Computed values

α-quartz SiO₂(0001) carrying 9.7 geminal silanols per nm² of surface, reaction O-H* + AlMe3 → O-AlMe2* + CH4 (first ligand exchange), 1.44 nm² cell; rev-vdW-DF2//r2SCAN+rVV10 (remark: r2SCAN+rVV10 missed its lab check on barriers); surface reaction barrier from the adsorbed reactant, E_act: 0.52 eV; transition-state energy relative to the separated reactants: -0.32 eV; barrier for the back reaction of the adsorbed products: 1.74 eV; overall energy barrier including desorption (largest rise from any state to a later one): 0.52 eV